## triclinic C$_6$H$_{16}$CoN$_{10}$O$_8$ (P-1, #2), +1.2% biaxial strain in the (001) plane
PBEsol+DMFT results
largest persistent d-electron local moment in the paramagnet: 2.884 μB
largest instantaneous d-shell moment m$_{inst}$: 2.904 μB